{"formula": "rhombohedral La4HfTi3O14", "sg": "R-3m", "xc": "r²SCAN", "remark": "doubtful: it includes the strain energy of another functional's geometry", "La2Hf2O7–La2Ti2O7 mixing energy (Fd-3m endmembers as reference) [meV/atom]": 2.112}
{"formula": "rhombohedral La4Hf3TiO14", "sg": "R-3m", "xc": "PBE", "remark": "doubtful: it includes the strain energy of another functional's geometry", "La2Hf2O7–La2Ti2O7 mixing energy (Fd-3m endmembers as reference) [meV/atom]": 2.315}